Calculated properties

Bi3FeMo2O12 (C2/c) by r²SCAN+U => elastic constant (C46) -0.3 GPa
C24H22Cl2N4O6 (P-1) by r²SCAN+rVV10 => elastic constant (C44) 9.1 GPa, elastic constant (C55) 7.3 GPa, elastic constant (C66) 7.9 GPa, elastic constant (C14) -0.1 GPa, elastic constant (C15) -3.0 GPa, elastic constant (C16) -2.0 GPa